| formula | space group | system | theory | remark | result | experiment |
|---|---|---|---|---|---|---|
| orthorhombic Sn₅GeSi₄ | Imm2 | - | r2SCAN | - | cell parameter a 4.270 Å; lattice constant b 21.25 Å; c-axis lattice parameter 6.043 Å; crystal density 4.716 g cm⁻³; nearest-neighbor distance averaged over all atoms 2.548 Å; mean nearest-neighbour (NN) distance of silicon for a coordination number of 4 2.586 Å | - |
| Mo2Ru3Ni | P3m1 | +0.75% shear strain between [11-20] and [1-100] | PET-OMat-S (machine-learned potential) | - | strain energy per atom 0.185 meV per atom; shear stress 0.587 GPa | - |
| trigonal Sr₂OsO₆ | P3̄ | - | r2SCAN | doubtful: two programs disagree under PBEsol | theoretical VBM–CBM gap 1.3 eV | - |
| trigonal Cd₅MgS₄Se₂ | P3̄m1 | - | PBEsol | without LO-TO splitting | highest phonon wavenumber at q = 0 (without LO–TO splitting) 313 1/cm | - |
| hexagonal Ta₂W₃CN₄ | P6̄m2 | - | LDA | doubtful: it includes the strain energy of another functional's geometry | formation energy -0.7 eV per atom | - |
| tetragonal Ni₈Sn | I4/mmm | (001)-plane biaxial strain: +1.5% | PBEsol | - | lowest zone-center optical phonon frequency (negative if imaginary) 133.5 1/cm | - |
| trigonal GaAlNP | P3m1 | under 3 GPa | MS-B86bl | - | average volume per atom 15 Å3/atom | - |
| rhombohedral CaZn₃SeTe₃ | R3m | (0001) biaxial strain, ε_∥ = +1.6%, ε_⊥ = 0 | PBEsol | - | lowest zone-center optical phonon frequency (negative if imaginary) 21.77 1/cm | - |
| cubic MgZrIrNi | F4̄3m | - | PBEsol | without LO-TO splitting | highest phonon wavenumber at q = 0 (without LO–TO splitting) 304 1/cm | - |
| ε-indium(III) sulfide | - | sheared by +4.5% between the [0001] and [11̄00] axes | r2SCAN | - | lowest zone-center optical phonon frequency (negative if imaginary) 62.99 1/cm | - |
| tetragonal Ir₂PdGa | P4/mmm | fixed Ir₂NiGa cell | LDA | - | N(E) within ~0.2 eV of E_F 0.646 states/eV per atom; average Fermi velocity 4.154 10⁵ m/s | - |
| orthorhombic BaAg₂SnS₄ | I222 | uniaxial strain ε = -2.4% along [010] | HSE06 | - | theoretical VBM–CBM gap 1.4 eV | unstrained BaAg2SnS4 (orthorhombic, I222): band gap = 1.88 eV (single crystal) |
| orthorhombic IrSiGe | Pmn2₁ | - | LDA | without LO-TO splitting | highest phonon wavenumber at q = 0 (without LO–TO splitting) 460 1/cm | - |
| tetragonal Ba₅Bi₂OS | P4/mmm | - | SCAN0 | - | theoretical min. direct gap 1.794 eV | - |
| orthorhombic LaScPt₂ | Amm2 | - | HSE06 | - | bulk modulus 102 GPa | - |
| rhombohedral MgCd₂Zn₂O₅ | R3m | (101̄0)-plane biaxial strain: +2% | LDA | - | average volume per atom 13 Å3/atom | - |
| BaCuAs2 | R-3m | - | PBEsol | - | formation energy -0.4 eV per atom | - |
| Sc4AsSe3 | Cmmm | - | LDA | - | lowest zone-center optical phonon frequency (negative if imaginary) 89.07 1/cm | - |
| monoclinic PtZr₂S₃Te₃ | Cm | - | HISS | - | theoretical min. direct gap 0.790 eV | - |
| MgVI3Br | C2/m | - | rVV10 | - | magnetic moment per atom 0.5 μ_B/atom | - |
| Mg3Zr2Ru | P4/mmm | - | PET-OMat-S (machine-learned potential) | - | lowest zone-center optical phonon frequency (negative if imaginary) 50.19 1/cm | - |
| CdSiF6 | Fm-3m | - | SCAN+rVV10 | - | electron band mass 0.56 m_e | - |
| orthorhombic ErWO₄ | Cmmm | - | PBEsol+SOC | - | magnetic moment per atom 0.3 μ_B/atom | - |
| alpha-tantalum hemicarbide | - | - | HSE06 | without LO-TO splitting | highest phonon wavenumber at q = 0 (without LO–TO splitting) 677 1/cm | - |
| monoclinic SrPdO₃ | C2/m | (010)-plane biaxial strain: +2% | PBEsol | - | average volume per atom 14 Å3/atom | - |
| tetragonal TiMo₂Pt₂Al₃ | P4mm | - | r2SCAN+SOC | - | formation energy -0.5 eV per atom | - |
| Sc5C3N | P63mc | - | PBEsol | - | bulk modulus 125 GPa | - |
| monoclinic PtAu₂ | C2/m | uniaxial strain ε = -1.2% along [100] | HSE06 | - | theoretical VBM–CBM gap 0.0 eV | - |
| rhombohedral Ga₇P₄N₃ | R3m | - | PBEsol | - | formation energy -0.2 eV per atom | - |
| rhombohedral La₂AsTe | R3m | - | PBEsol | - | (ρλ)_avg over directions 24.20 10⁻¹⁶ Ω m²; basal-plane resistivity scaling figure of merit (ρ_0λ) 18.40 10⁻¹⁶ Ω m²; (ρλ)_c 65.62 10⁻¹⁶ Ω m²; ν_H 0.283; longitudinal sound speed in the polycrystalline material 4.069 km/s; shear sound speed (polycrystalline) 2.238 km/s | - |
| InGa5P3Sb3 | P3m1 | at 2 GPa | r2SCAN | - | theoretical VBM–CBM gap 0.0 eV | - |
| hexagonal Mg₃Pt₂ZnGa₃ | P6̄2m | - | HSEsol | - | average volume per atom 16 Å3/atom | - |